Computed values

crystal & space group & case & functional & remark & result \\
\hline
MgHo$_{2}$Te$_{4}$ & #227 & temperature: 300 & r2SCAN meta-GGA & - & maximum directional lattice thermal conductivity at 300 K from the Boltzmann transport equation with r2SCAN 3.30 W m⁻¹ K⁻¹; Tr(κ$_{L}$)/3 of the isotopically pure material at 300 K (BTE, r2SCAN functional) 3.33 W m⁻¹ K⁻¹; 4ph scattering rate Γ$_{4ph}$ normalised by the total rate for heat-carrying modes at 300 K (BTE with r2SCAN force constants) 13.9 %; cutoff MFP giving half of the total lattice thermal conductivity at 300 K by the BTE with the r2SCAN meta-GGA 109.0 nm; lattice thermal conductivity along the a axis at 300 K from the Boltzmann transport equation with r2SCAN 3.30 W m⁻¹ K⁻¹; κ$_{L}$ along b at 300 K (r2SCAN, phonon BTE) 3.30 W m⁻¹ K⁻¹ \\
CuIn2AsTe2 & I-4m2 & temperature: 300 & r2SCAN meta-GGA & without scattering by electrons & maximum directional lattice thermal conductivity at 300 K from the Boltzmann transport equation with r2SCAN 9.75 W m⁻¹ K⁻¹; Tr(κ$_{L}$)/3 of the isotopically pure material at 300 K (BTE, r2SCAN functional) 8.84 W m⁻¹ K⁻¹; lattice thermal conductivity along the a axis at 300 K from the Boltzmann transport equation with r2SCAN 9.75 W m⁻¹ K⁻¹; κ$_{L}$ along b at 300 K (r2SCAN, phonon BTE) 9.75 W m⁻¹ K⁻¹; r2SCAN BTE lattice thermal conductivity along c at 300 K 6.75 W m⁻¹ K⁻¹ \\
SnCrO$_{2}$ & #166 & temperature: 300 & r2SCAN meta-GGA & without scattering by electrons or spins; metallic, and in good metals electrons carry most of the heat; the lattice part leaves out scattering by electrons, so may be too high & maximum directional lattice thermal conductivity at 300 K from the Boltzmann transport equation with r2SCAN 29.89 W m⁻¹ K⁻¹; Tr(κ$_{L}$)/3 of the isotopically pure material at 300 K (BTE, r2SCAN functional) 23.85 W m⁻¹ K⁻¹; lattice thermal conductivity along the a axis at 300 K from the Boltzmann transport equation with r2SCAN 29.89 W m⁻¹ K⁻¹; κ$_{L}$ along b at 300 K (r2SCAN, phonon BTE) 29.89 W m⁻¹ K⁻¹; r2SCAN BTE lattice thermal conductivity along c at 300 K 10.53 W m⁻¹ K⁻¹ \\
ordered CdTe$_{0.5}$S$_{0.5}$ & #122 & temperature: 300 & r²SCAN+rVV10 & - & maximum directional lattice thermal conductivity at 300 K from the Boltzmann transport equation with r2SCAN 3.81 W m⁻¹ K⁻¹; Tr(κ$_{L}$)/3 of the isotopically pure material at 300 K (BTE, r2SCAN functional) 3.82 W m⁻¹ K⁻¹; 4ph scattering rate Γ$_{4ph}$ normalised by the total rate for heat-carrying modes at 300 K (BTE with r2SCAN force constants) 25.3 %; cutoff MFP giving half of the total lattice thermal conductivity at 300 K by the BTE with the r2SCAN meta-GGA 148.1 nm; lattice thermal conductivity along the a axis at 300 K from the Boltzmann transport equation with r2SCAN 3.77 W m⁻¹ K⁻¹; κ$_{L}$ along b at 300 K (r2SCAN, phonon BTE) 3.77 W m⁻¹ K⁻¹ \\